Simulation summary

When a lattice Sb atom given an initial recoil energy in aluminum antimonide (AlSb) (space group F$\bar{4}$3m) (4-fold coordinated by Al, 144 atoms in the cell, 0 K, knock-on direction ≈3° from [111] and 68° from an outward bond vector, Al atom 4.6 Å ahead and 2.3 Å off that line, one run with recoil energy 13.1 eV) is calculated with DFT (r2SCAN) (remark: not checked against measurements), the energy stored in the relaxed damage is 6.67 eV.